DFT results

| Compound | Symmetry | System | Theory | Remark | Result |
|---|---|---|---|---|---|
| Pt5S3Se6Te | P3m1 | +1.5% biaxial strain in the (0001) plane | rev-vdW-DF2 | - | DOS near E_F (about ±0.4 eV) 0.295 states/eV per atom; strain energy 4.865 meV atom⁻¹; average in-plane stress (tensile positive) 2.574 GPa |
| SnWO5 | C2 | +3% uniaxial strain along [010] | DFT-PBEsol | - | harmonic mean of the directional hole effective masses 3.016 mₑ; strain energy 4.143 meV atom⁻¹; longitudinal stress in uniaxial tension (+) or compression (−) 3.988 GPa |
| W2Mo2Se3Te5 | P3m1 | -4.5% biaxial strain in the (0001) plane | rev-vdW-DF2 | doubtful: the gap is so narrow that the bands may be inverted | harmonic mean of the directional hole effective masses 0.484 mₑ |
| NiPtGe2 | P21/m | on the lattice of CoNiGe2 | DFT (r2SCAN) | - | mean nearest-neighbour distance 2.375 angstrom; average distance from the Pt site to its 6 nearest neighbors 2.482 angstrom |
| GaAl5N5Sb | P3m1 | - | r²SCAN+rVV10 | - | heat of formation -1.31 eV per atom |
| PtSn4 | Ccce | - | TM | - | DOS near E_F (about ±0.2 eV) 0.316 states/eV per atom |
| Ru2Ni6Si3Ge | Pm | - | DFT (r2SCAN) | - | a 5.576 angstrom; b-axis length 3.613 angstrom; length of lattice vector c 6.955 angstrom; D_calc 8.429 g/cc; mean nearest-neighbour distance 2.299 angstrom; β (conventional cell) 90.10 deg |
| PtAuO2 | P2/m | - | TM | - | DOS near E_F (about ±0.2 eV) 0.369 states/eV per atom |
| Mn5Fe2Co3 | P4/mmm | +2% biaxial strain in the (100) plane | MEAM (force field) | - | strain energy 2.900 meV atom⁻¹; average in-plane stress (tensile positive) 2.141 GPa |
| ScMo2B6 | P6/mmm | - | HSE12 | - | DOS near E_F (about ±0.4 eV) 0.299 states/eV per atom; shear modulus (VRH average) 215.4 GPa; Hill-averaged Young's modulus 518.5 GPa; elastic modulus C11 640.2 GPa; elastic modulus C12 111.1 GPa; elastic modulus C13 180.7 GPa |
| CS14 | R-3m | at 2 GPa | r²SCAN+D3(BJ) | - | theoretical smallest direct gap 2.599 eV |
| FeSnAl | I4mm | with the lattice vectors of FeGaAl | DFT (r2SCAN) | - | net magnetic moment μ 0.33 μ_B/atom |